Computed values

Crystal, Case, Functional, Remark, Result
gaseous PtOCl⁻, "triplet, anion of: chlorooxoplatinum", ωB97X-D3(BJ), -, "vibrational wavenumber in the harmonic approximation (mode 1 out of 4, lowest first) 141 cm⁻¹; vibrational wavenumber in the harmonic approximation (mode 2 out of 4, lowest first) 142 cm⁻¹; vibrational wavenumber in the harmonic approximation (mode 3 out of 4, lowest first) 331 cm⁻¹; vibrational wavenumber in the harmonic approximation (mode 4 out of 4, lowest first) 855 cm⁻¹"
"methylated a-SiO₂ representing SiOCH, with surface densities of 2.8 nm⁻² for Si-CH₃ and 1.4 nm⁻² for OH", "reaction [C4H9O3P]H* + Ru(EtCp)2 → [C4H9O3P]Ru(EtCp)* + EtCpH (Ru(EtCp)2 = bis(ethylcyclopentadienyl)ruthenium) at a full inhibitor layer of butylphosphonic acid (bound by BuPO3H2 + OH* → PC4H10O3* + H2O; 0.7 per nm²), 10 Pa gas pressure, 1.45 nm² cell", transition-state theory on rev-vdW-DF2//r2SCAN+rVV10, not checked against measurements; one patch of a glass that a learned potential made; the slab may have a lower form; with estimated vibrations, "Arrhenius E_a of the reaction from the adsorbed state at 250 °C 1.80 eV; decadic logarithm of the rate coefficient in s⁻¹ for reaction out of the adsorbed state at 250 °C -4.2; log10 of the backward rate constant (s⁻¹) at 250 °C 5.3; Arrhenius activation energy of the gaseous product's desorption step, 250 °C 1.34 eV; 250 °C desorption rate constant of the gaseous product, as log10(k/s⁻¹) 6.4; log10 of the reaction probability per surface collision at 250 °C -15.6"